Within PET-OMat-S (machine-learned potential), Ca3Ga8 (Immm) (+2% biaxial strain in the (001) plane) is found to have a mean atomic volume of 22.8 Å³/atom.
ordered Sn₀.₅Ge₀.₅ (No. 160) was studied in PBEsol, where its mean atomic volume equals 28.7 Å³/atom.